DFT results

When unstrained GaAs (cubic, F-43m) is measured, the electron mass is 0.067 m_e (300 K). We ran MS2 on wurtzite gallium(III) arsenide ((11-20)-plane biaxial strain: -1.5%) and found that its electron effective mass is 0.15 m_0. When CdAlCl5 (Immm) is calculated with r²SCAN, the electron effective mass is 0.29 m_0. We ran PBEsol on TiSnPt2S8 (C2/m) (-0.8% uniaxial strain along [001]) (remark: doubtful: the gap is so narrow that the bands may be inverted) and found that its electron effective mass is 0.35 m_0. We ran rVV10 on C8H6O4S2W (P-1) and found that its electron effective mass is 3.15 m_0. We ran LDA on Cd3MnS3Se (Amm2) and found that its electron effective mass is 0.09 m_0. We ran r2SCAN+rVV10 on C6H12N2PdS4 (P-1) (6 GPa) (remark: doubtful) and found that its electron effective mass is 2.07 m_0. We ran mBEEF on CdI3 (C2) (under biaxial strain of +2.4% in the (100) plane, other dimensions fixed) (remark: doubtful) and found that its electron effective mass is 1.63 m_0. We ran mBEEF on MgAg2SiSe4 (I-42m) and found that its electron effective mass is 0.19 m_0.